First-principles data

With DD-PBE0 on HSE06 geometries, we obtain for an indium-on-phosphorus antisite defect (InP) in ZB InP (charge 0, spin 1, about C3v symmetry, nucleus: In with 4 P at 2.54 to 2.56 Å, 6.56 Å from the atom with the most spin, mean of 3 alike) (remark: the isotropic part lacks core polarization) a ¹¹⁵In isotropic hyperfine constant of 16.7 MHz and an anisotropic ¹¹⁵In hyperfine interaction constant b (A∥ = a + 2b) of 2.15 MHz.
Calculations on the gallium-gallium pair (GaIn–GaIn) in bixbyite In$_{2}$O$_{3}$ (charge +1, spin 1/2, on the In site with 6 O at a mean 2.18 Å and the In site with 6 O at a mean 2.19 Å, about C1 symmetry, nucleus: In with 6 O at 2.13 to 2.21 Å, 2.19 Å from the atom with the most spin) with HSE (remark: the isotropic part lacks core polarization) yield a ¹¹⁵In isotropic hyperfine constant of -114 MHz and an anisotropic ¹¹⁵In hyperfine interaction constant b (A∥ = a + 2b) of -3.12 MHz.
Calculations on a gold atom occupying a gallium lattice site (AuGa) in indium gallium zinc oxide (InGaZnO$_{4}$) [No. 10] (Ga and Zn ordered in rows, charge -1, spin 1/2, about Cs symmetry, nucleus: In with 6 O at 2.15 to 2.22 Å, 3.64 Å from the atom with the most spin, mean of 2 alike) with HSE (remark: the isotropic part lacks core polarization) yield a ¹¹⁵In isotropic hyperfine constant of -4.32 MHz and an anisotropic ¹¹⁵In hyperfine interaction constant b (A∥ = a + 2b) of 0.59 MHz.
With PBEsol on HSE06 geometries, we obtain for In on Hf's site next to In on Hf's site in monoclinic HfO2 [P21/c] (charge -1, spin 1/2, about C1 symmetry, nucleus: In with 7 O at 2.11 to 2.31 Å, part of the defect, 2.19 Å from the atom with the most spin, mean of 2 alike) (remark: this charge is never the stable one; the isotropic part lacks core polarization) a ¹¹⁵In isotropic hyperfine constant of -77.6 MHz and an anisotropic ¹¹⁵In hyperfine interaction constant b (A∥ = a + 2b) of -0.83 MHz.
With PBEsol on HSE06 geometries, we obtain for the beryllium-indium pair (BeGa–InGa) in hexagonal GaN (charge 0, spin 1/2, about C1 symmetry, nucleus: In with 4 N at 2.10 to 2.12 Å, part of the defect, 3.82 Å from the atom with the most spin) (remark: the isotropic part lacks core polarization) a ¹¹⁵In isotropic hyperfine constant of -9.26 MHz and an anisotropic ¹¹⁵In hyperfine interaction constant b (A∥ = a + 2b) of 0.55 MHz.